| Formula | Symmetry | System | Functional | Result |
|---|---|---|---|---|
| GaP | R-3m | neutral vacancy on the P sublattice (V(P)), 28-atom supercell at +0.75% equibiaxial strain parallel to (0001), Ga-rich growth conditions | PBEsol | formation enthalpy 2.08 eV |
| MnBi | - | (10-10) thin film, film thickness ~11 Å | PBE | work function Φ 4.26 eV |
| PdAuSn2(10-10) surface | P-3m1 | 14.6 Å thick | PBE | work function Φ 4.23 eV |
| Ta2O5(010) surface | Pmmn | 19.5 Å thick | revPBE | valence band maximum below the vacuum level 5.45 eV |
| W2MoSi6 | Fmmm | (100) surface, 6.8 Å film | PBE | work function Φ 4.29 eV |
| perovskite KMgF3 | Pm-3m | neutral vacancy on the F sublattice (V(F)), 40-atom supercell | PBE0 | calculated widest DOS gap near the Fermi level E_F 6.421 eV; calculated energy gap between occupied and unoccupied states 2.704 eV; total spin moment per cell 1 Bohr magnetons; maximum local spin moment 0.020 Bohr magnetons |
| beta-InSe | - | free-standing 2D crystal, layer count 1 | r2SCAN+D3(BJ) | valence band maximum below the vacuum level 6.30 eV |
| GaAlB2N4 | Cm | (010) surface, 7.1 Å film | PBEsol | valence band maximum below the vacuum level 5.31 eV |